Calculated properties

Al(CH3)3 adsorbate on the IrAl(110) slab with mixed Al–Ir termination and a pre-existing adlayer of 2.9 PF3 units per nm², 1.02 nm² cell
functional: rev-vdW-DF2
remark: a bond is so stretched that an adsorbate may be little more than its pieces; an adsorbed state may be short-lived
shortest bond from adsorbate Al to surface Ir: 2.56 Å
shortest bond from adsorbate Al to surface Al: 3.01 Å
shortest bond from adsorbate C to surface Ir: 2.19 Å
Al-C bond length within the adsorbate: 1.98 Å